r2SCAN predicts that Bi deposited on AlGaAs2(110) has an interfacial energy σ of 0.626 J/m².
r2SCAN predicts that Na deposited on AlP(110) has an interfacial energy σ of 0.0461 J/m².
r2SCAN gives Pd deposited on Ge(111) an interfacial energy σ of -3.21 J/m².
r2SCAN gives Sc3Si5 deposited on AlGaAs2(110) an interfacial energy σ of 0.172 J/m².
r2SCAN gives Bi deposited on ZnSe(001) an interfacial energy σ of 0.633 J/m².
r2SCAN predicts that Zr5Si3 deposited on AlAs(001) has an interfacial energy σ of 0.589 J/m².
r2SCAN gives AuAl2 deposited on InGaP2(001) an interfacial energy σ of 0.707 J/m².
r2SCAN gives NiSi2 on BAs(110) an interfacial energy σ of 1.28 J/m².